When a substitutional rhenium impurity at the gallium site (Re(Ga)) in β-gallium oxide (charge +1, spin 3/2, on the Ga site with 6 O at a mean 2.00 Å, about Cs symmetry, nucleus: Ga with 6 O at 1.91 to 2.14 Å, 3.15 Å from the atom with the most spin, mean of 2 alike) is calculated with PBEsol on HSE06 geometries, the e²qQ/h for ⁶⁹Ga is 11.4 MHz and the local spin population from Voronoi analysis is 0.011 electrons.
When the manganese–silicon complex (Mn(Ga)–Si(Ga)) in wurtzite gallium nitride in #186 (charge 0, spin 5/2, about Cs symmetry, nucleus: Ga with 4 N at 1.91 to 1.97 Å, 3.19 Å from the atom with the most spin, mean of 2 alike) is calculated with DD-PBE0 on HSE06 geometries, the e²qQ/h for ⁶⁹Ga is -11.0 MHz and the local spin population from Voronoi analysis is 0.008 electrons.